Computed values

We ran PBE on monoclinic FeNiB<sub>2</sub>(010) surface (P2<sub>1</sub>/m) (4.5-Å-thick slab) (remark: doubtful) and found that its work function is 5.01 eV.
We ran PBE on Nb-site Hf (Hf<sub>Nb</sub>) (site 1 of 4) in monoclinic TaNb<sub>2</sub>N<sub>3</sub> (Cm) (1 of 12 replaced) and found that its lattice constant a is 10.76 Å, its lattice constant b is 2.915 Å, its lattice constant c is 8.741 Å, its mean distance from the doped site to its 6 nearest neighbours is 2.268 Å and its change in volume per atom is 0.445 %.